* Sr2LuBiO6 (Fm-3m): r2SCAN+D3(BJ) mean electron mass 0.32 m_e
* AgSn2Br5 (C2/c): DFT-LDA mean electron mass 0.63 m_e
* Cu2ZnTiS2Se2 (Fmm2): HSE06 hybrid DFT mean electron mass 1.13 m_e
* Mg2BN2I (C2/c): PBEsol+SOC mean electron mass 0.29 m_e
* Na3TaO4 (C2/m): v2-sregTM (remark: doubtful) mean electron mass 1.03 m_e
* ordered GaP0.4Sb0.6 (I-4m2): TASK mean electron mass 0.09 m_e
* SrLuAgSe3 (Cmcm): r2SCAN meta-GGA mean electron mass 0.61 m_e
* ordered Cd0.5Zn0.5S0.75Se0.25 (Pmm2): WC mean electron mass 0.11 m_e
* CsBeAs (P4/nmm): GGA-PBEsol (remark: doubtful: two programs disagree under PBEsol) mean electron mass 0.17 m_e
* ZnIn2GeO6 (R-3): vdW-DF mean electron mass 0.20 m_e
* VIrSn (F-43m): DFT-LDA (remark: doubtful: the gap is so narrow that the bands may be inverted) mean electron mass 0.35 m_e
* BiSbTe5 (Cm): r2SCAN+D3(BJ) mean electron mass 0.18 m_e
* K2TlIn3Br6 (C2): r2SCAN meta-GGA (remark: doubtful) mean electron mass 0.47 m_e
* Al5PSb4 (Imm2): r2SCAN meta-GGA mean electron mass 0.41 m_e
* CsRbAuBi (Ama2): r2SCAN meta-GGA mean electron mass 0.23 m_e
* Ba2YAgO4 (P4/mmm): r2SCAN meta-GGA mean electron mass 1.21 m_e
* Al4SbBi3 (P-43m): HSE12s mean electron mass 0.04 m_e
* Ag2CdSnTe4 (I-42m): HSE06 hybrid DFT mean electron mass 0.07 m_e
* Ba2SrB2O6 (R-3m): AM05 mean electron mass 0.54 m_e
* YGa3Al2N6 (P-4m2): r2SCAN meta-GGA mean electron mass 0.29 m_e
* AlB4N5 (Imm2): GFN1-xTB (tight binding) (remark: doubtful) mean electron mass 1.44 m_e
* ordered Al0.5Ga0.5Sb0.75As0.25 (P3m1): SCAN+rVV10 (remark: doubtful: the cell isn't fully relaxed) mean electron mass 0.05 m_e
* LiZn2ScSe4 (I-42m): vdW-DF2 mean electron mass 0.26 m_e
* SrSnN2 (I-42d): SOGGA mean electron mass 0.21 m_e
* CdSbCl (P2_1/m): optB88-vdW mean electron mass 0.18 m_e
* GeIBr2 (C2/m): optB88-vdW (remark: doubtful) mean electron mass 1.15 m_e
* Ge2TiF8 (C2/m): rVV10 (remark: doubtful) mean electron mass 5.47 m_e
* Na2LiRhCl6 (R3): r2SCAN+rVV10+SOC (remark: doubtful) mean electron mass 3.95 m_e
* InAlO3 (R32): mBJ mean electron mass 0.36 m_e
* ordered LiBa0.5Sr0.5P (P-3m1): WC mean electron mass 0.48 m_e
* CuCdScS3 (Cm): HISS mean electron mass 0.36 m_e
* InGa2Al2As5 (Cm): r2SCAN meta-GGA mean electron mass 0.08 m_e